{"formula": "NbS4Sn", "sg": "P2/m, #10", "case": "constrained to the VSnS4 lattice", "xc": "rVV10", "computed band gap [eV]": 0.0}
{"formula": "ordered MgSn0.5Si0.5N2", "sg": "I-4, #82", "case": "+4.5% (001) biaxial strain, out-of-plane dimension fixed", "xc": "PET-OMat-S+D3(BJ) (machine-learned potential)", "energy relative to the unstrained cell [meV/atom]": 44.44, "mean in-plane stress, positive in tension [GPa]": 11.86}
{"formula": "CNb2S MAX phase", "xc": "PBEsol", "formation energy [eV per atom]": -1.0}
{"formula": "wurtzite MgTe", "sg": "P63mc", "case": "at 6 GPa", "xc": "LDA", "computed band gap [eV]": 2.7, "experimental value": "MgTe (β, wurtzite, P63mc) at ambient pressure: band gap = 3.49 eV (direct)"}
{"formula": "Hf3O8Sn", "sg": "Pmm2, #25", "xc": "LDA", "density [g/cm³]": 10.09, "mean distance to the nearest neighbour [Å]": 2.030, "lattice constant a [Å]": 3.514, "lattice constant b [Å]": 7.109, "lattice constant c [Å]": 5.153, "mean distance from the Sn site to its 4 nearest neighbours [Å]": 2.032}
{"formula": "Hf3Te4", "sg": "R-3m, #166", "case": "(0001) in-plane biaxial strain of -1.5%", "xc": "rev-vdW-DF2", "density of states within about 0.2 eV of the Fermi level [states/eV per atom]": 0.830}
{"formula": "ordered Ge0.5Si0.5O2", "sg": "Cmmm, #65", "case": "(001) in-plane biaxial strain of +1.5%", "xc": "LDA", "lowest optical phonon at the zone centre (negative if imaginary) [cm⁻¹]": 187.2, "mean electronic relative permittivity": 3.874}
{"formula": "ZrMoCSn", "sg": "Pmm2", "xc": "PBEsol", "density of states within about 0.2 eV of the Fermi level [states/eV per atom]": 0.894, "mean Fermi velocity [10⁵ m/s]": 3.022}
{"formula": "Ge2S5Sc2", "sg": "P-3m1, #164", "xc": "vdW-DF-C09", "computed smallest direct gap [eV]": 0.914}
{"formula": "As2Ni2Sr", "sg": "I4/mmm, #139", "case": "(001) in-plane biaxial strain of +1%", "xc": "RPBE", "remark": "without LO-TO splitting", "highest zone-center phonon frequency [cm⁻¹]": 217}
{"formula": "ScInN2", "sg": "C2/m", "case": "-0.8% uniaxial strain along [001]", "xc": "SevenNet-l3i5+D3(BJ) (machine-learned potential)", "energy relative to the unstrained cell [meV/atom]": 0.570, "uniaxial stress, positive in tension [GPa]": -1.901}
{"formula": "antimony sulfide (Sb2S3)", "sg": "R-3m, #166", "case": "(0001) in-plane biaxial strain of +1.2%", "xc": "PBE+D3(BJ)", "energy relative to the unstrained cell [meV/atom]": 2.247, "mean in-plane stress, positive in tension [GPa]": 1.263}
{"formula": "bismuth scandate (BiScO3)", "sg": "P4mm, #99", "case": "P = 12 GPa", "xc": "MACE-MPA-0 (machine-learned potential)", "remark": "without LO-TO splitting", "highest zone-center phonon frequency [cm⁻¹]": 660}
{"formula": "HfNbO8VW", "sg": "Pmmm, #47", "xc": "PBEsol", "computed band gap [eV]": 0.0}
{"formula": "ordered ZnGa0.5Al1.5O4", "sg": "Cm, #8", "xc": "HSE06@PBE", "computed band gap [eV]": 4.1}
{"formula": "ordered Nb0.5Ta0.5C", "sg": "P4/mmm, #123", "xc": "PBE", "lowest optical phonon at the zone centre (negative if imaginary) [cm⁻¹]": 178.0}
{"formula": "Li3Zn", "sg": "Fm-3m, #225", "xc": "PBE+D4", "bulk modulus [GPa]": 24}
{"formula": "rutile tungsten dioxide", "xc": "revPBE", "density of states within about 0.2 eV of the Fermi level [states/eV per atom]": 0.314}
{"formula": "AlB3Ga2P6", "sg": "P3m1, #156", "xc": "rev-vdW-DF2", "volume [Å³ per atom]": 17}
{"formula": "TiV2NbO8", "sg": "Cmmm", "case": "-1.5% uniaxial strain along [100], other dimensions held", "xc": "PBEsol", "net magnetic moment [μB per atom]": 0.2}
{"formula": "CoFe2In16Y4", "sg": "P4/mmm, #123", "xc": "PBE", "lattice constant a [Å]": 6.588, "lattice constant c [Å]": 12.31}
{"formula": "GeO6Si2", "sg": "C222, #21", "case": "P = 20 GPa", "xc": "GLLB-SC", "hole mass (harmonic mean over directions) [m_e]": 1.551}
{"formula": "ordered PdNiGe0.75Si1.25", "sg": "Pm, #6", "xc": "MACE-MPA-0 (machine-learned potential)", "remark": "without LO-TO splitting", "highest zone-center phonon frequency [cm⁻¹]": 353}
{"formula": "BaCa2Sn3O9", "sg": "P4/mmm", "xc": "rigid-ion Morse (force field)", "lowest optical phonon at the zone centre (negative if imaginary) [cm⁻¹]": -45.15}
{"formula": "ordered PbZr0.5Ti0.5O3", "sg": "P4/mmm, #123", "xc": "PBEsol+U", "remark": "doubtful", "mean electron effective mass [electron masses]": 0.84}
{"formula": "MgIrAs2", "sg": "R3m", "case": "at 3 GPa", "xc": "PBE", "density of states within about 0.2 eV of the Fermi level [states/eV per atom]": 0.518, "mean Fermi velocity [10⁵ m/s]": 4.960}
{"formula": "FeNi6Pt", "sg": "Pmm2, #25", "case": "(001) in-plane biaxial strain of -1%", "xc": "TPSS", "density of states within about 0.2 eV of the Fermi level [states/eV per atom]": 1.237, "spin polarisation near the Fermi level [%]": -71.69, "largest spin moment on one atom [μB]": 2.963}
{"formula": "Al4P3As", "sg": "R-3m", "xc": "SevenNet-0 (machine-learned potential)", "lowest optical phonon at the zone centre (negative if imaginary) [cm⁻¹]": 102.4}
{"formula": "Ca2LaLiO12Ti4", "sg": "I4/mmm, #139", "xc": "LDA", "remark": "doubtful", "hole mass (harmonic mean over directions) [m_e]": 2.116}
{"formula": "Al2As2GaP", "sg": "Cm, #8", "xc": "PBEsol", "volume [Å³ per atom]": 22}
{"formula": "Al2AsSb", "sg": "R3m", "case": "+1.5% biaxial strain in the (0001) plane", "xc": "LDA", "remark": "doubtful", "energy relative to the unstrained cell [meV/atom]": 4.562}
{"formula": "Nb2S8TaV", "case": "2D sheet", "xc": "PBE", "remark": "doubtful", "spin polarisation near the Fermi level [%]": 32.73}